Calculated properties

InGa2Al2Sb5 in I-4m2
functional: PBEsol0
mean atomic volume: 29 A^3/atom

AgIn2BiI6 in No. 146
functional: PBEsol
low-frequency dielectric constant: 19

Sr2SbSnP in No. 11, in the Sr2SbSnAs lattice
functional: r2SCAN
mean nearest-neighbour distance: 2.842 Å
avg. NN distance at the P site (6 neighbors): 2.984 Å

Pt2Se3Te in No. 156, ε_[1-100] = +1%, uniaxial
functional: r2SCAN+D3(BJ)
mean atomic volume: 22 A^3/atom

ZnIn2SnN4 in No. 25
functional: LDA+U
mean atomic volume: 14 A^3/atom

Ba2InO4 in No. 139
functional: HSEsol
density of states within about 0.2 eV of the Fermi energy: 0.392 states/eV per atom

BaAu2SiTe3Se in No. 1
functional: TASK
computed band gap: 1.5 eV

BaWO3 in No. 221
functional: HSEsol
remark: without LO-TO splitting
highest Γ-point phonon frequency: 607 cm-1

BaSr2BPO3 in No. 186
functional: r2SCAN+D3(BJ)
ε_∞ (isotropic average): 4.478
static refractive index n(0) averaged over directions: 2.116
refractive index difference n_e − n_o: -0.088

Zn3Cd2HgTe6 in No. 156
functional: HSE06
computed min. direct gap: 1.173 eV

Al3Ni2 in No. 71, biaxially strained by -1% in the (100) plane
functional: LDA
density of states within about 0.2 eV of the Fermi energy: 0.418 states/eV per atom

Rh3PtAl4 in No. 47
functional: BEEF-vdW
computed band gap: 0.0 eV

orthorhombic yttrium indium oxide, biaxially strained by +1.5% in the (001) plane
functional: DSH+SOC
computed min. direct gap: 5.265 eV

Ba2ScHfO6 in Fm-3m
functional: HSE06
remark: doubtful: it includes the strain energy of another functional's geometry
ΔE_f: -3.1 eV per atom

CsCl-type PdIn, ε_[110] = -1.6%, uniaxial
functional: r2SCAN
remark: without LO-TO splitting
highest Γ-point phonon frequency: 149 cm-1

Pb2Hg4Se3S3 in No. 1
functional: PBEsol
lowest optical-branch frequency at the BZ center (negative for an imaginary mode): 16.69 cm-1
ε_∞ (isotropic average): 9.917
static refractive index n(0) averaged over directions: 3.149